Computed values

formula; symmetry; system; functional; result; expt.
BaCaTi2O6; Pmm2; on the lattice of BaSrTi2O6; hybrid DFT (HSE06); lowest zone-centre optic mode frequency (negative when imaginary) -63.01 1/cm; -
alpha-YPS; -; +0.5% uniaxial strain along [001]; DFT-PBEsol; "lowest zone-centre optic mode frequency (negative when imaginary) 51.12 1/cm; mean high-frequency relative permittivity 3.554; polarization-averaged long-wavelength refractive index 1.885"; unstrained Y2Si2O7 (phase not stated): refractive index = 1.738 (at 589 nm, middle principal value)
MgY2SiSe6; R-3; -; SevenNet-l3i5 (machine-learned potential); lowest zone-centre optic mode frequency (negative when imaginary) 66.83 1/cm; -
Ir7Sn; Fm-3m; -; hybrid DFT (HSE06); lowest zone-centre optic mode frequency (negative when imaginary) 98.62 1/cm; -
PbNbS3; Pm-3m; -; DFT-PBEsol; lowest zone-centre optic mode frequency (negative when imaginary) -85.47 1/cm; -
RePt6Zn; P4/mmm; -; SevenNet-0 (machine-learned potential); lowest zone-centre optic mode frequency (negative when imaginary) 54.51 1/cm; -
LaCuAl4Ge2; R-3m; -; MACE-MPA-0 (machine-learned potential); lowest zone-centre optic mode frequency (negative when imaginary) 63.80 1/cm; -
C2H6Zn; P21/c; -; rVV10; lowest zone-centre optic mode frequency (negative when imaginary) 23.21 1/cm; -
CdHg2ZnTe4; I-4; -; Stillinger-Weber (force field); lowest zone-centre optic mode frequency (negative when imaginary) 59.94 1/cm; -
Cs2MgSnS4; I-42m; -; DFT (r2SCAN); lowest zone-centre optic mode frequency (negative when imaginary) 41.07 1/cm; -
GdAu2Mg; Fm-3m; -; DFT-PBEsol; lowest zone-centre optic mode frequency (negative when imaginary) 58.61 1/cm; -
W5S8; C2/m; -; PET-MAD-S 1.6 (machine-learned potential); lowest zone-centre optic mode frequency (negative when imaginary) -80.44 1/cm; -